At the r²SCAN level, a neutral boron interstitial defect in LaMnNSi (No. 129) (32 atoms per supercell) shows a maximum atomic displacement in the host lattice of 0.154 Å.
At the SevenNet-l3i5 (machine-learned potential) level, AgO3PSZn (No. 1) shows a Hill shear modulus of 15.47 GPa, an isotropic Young's modulus in the Voigt–Reuss–Hill (VRH) scheme of 41.71 GPa, an ω_max(Γ) of the simulation cell of 1005 cm⁻¹, a mixing enthalpy with respect to I-4 AgZnPO4 and I-4 AgZnPS4 of -16.72 meV atom⁻¹, a Poisson's ratio (Hill) of 0.348 and a polycrystalline longitudinal elastic wave velocity v_l of 4.053 km s⁻¹.
At the rVV10 level, a neutral platinum monovacancy (site 3 of 4) in Pt4S4Se3Te (No. 6) (24-atom supercell, referenced to the pure elements) shows a formation energy of 2.30 eV.
At the MACE-MPA-0 (machine-learned potential) level, AlO6RuSr (No. 149) shows a lowest zone-center optical phonon frequency (negative if imaginary) of 96.91 cm⁻¹.